First-principles data

Crystal; Space group; Functional; Result
FrNaPo; P4/nmm, no. 129; r2SCAN+rVV10; "nearest neighbours (Na–Po) 3.23 Å; nearest neighbours (Fr–Po) 4.02 Å"
Mg14AlSi; P-6m2, no. 187; DFT-r2SCAN; "nearest neighbours (Mg–Mg) 3.06 Å; nearest neighbours (Mg–Si) 3.06 Å; nearest neighbours (Mg–Al) 3.11 Å"
MgNiI4; P2/m, no. 10; r2SCAN+U+rVV10; "nearest neighbours (Ni–I) 2.79 Å; nearest neighbours (Mg–I) 2.88 Å"
TiFeSb; Pnma, no. 62; DFT-r2SCAN; "nearest neighbours (Fe–Sb) 2.56 Å; nearest neighbours (Ti–Fe) 2.57 Å"